- Cd2SnSe4 in I-4: PET-OMAD-S (machine-learned potential) Hill shear modulus 15.06 GPa, VRH Young's modulus 38.74 GPa, elastic modulus C11 43.50 GPa, elastic modulus C12 29.31 GPa, elastic modulus C13 22.07 GPa, elastic modulus C33 39.78 GPa
- monoclinic nickel tungsten oxide, As substituting for O (next to 2 Ni and 1 W), on 1 of 16 sublattice sites: GAM (remark: not the ground state; doubtful: the moment doesn't fit the electron count, so bands are partly filled on this k-mesh) total spin moment m_s of the cell 6.28 μ_B, largest atomic spin magnetic moment 1.481 μ_B